We ran r2SCAN+D4 on triclinic ordered GaTeCl0.5Br0.5 (P1, no. 1) (ordered P1 structure) and found that its direction-averaged hole mass mh (harmonic mean) is 0.525 m_0 and its energy difference ΔE with respect to the Cm ordered configuration is 0.520 meV/atom.
We ran PBEsol+D3(BJ) on triclinic ordered CuIn0.5Al0.5SSe (P1, no. 1) and found that its direction-averaged hole mass mh (harmonic mean) is 0.378 m_0.
When monoclinic ordered Al0.5Ga0.5Te (Cm, no. 8) (-1.5% (001) biaxial strain) is calculated with TM, the direction-averaged hole mass mh (harmonic mean) is 0.354 m_0.
We ran r²SCAN on Cd2Zn4S2TeSe3 (Cm) (+1% uniaxial strain along [001]) and found that its direction-averaged hole mass mh (harmonic mean) is 0.298 m_0, its energy relative to the unstrained structure is 0.453 meV/atom and its uniaxial normal stress (compression negative) is 0.674 GPa.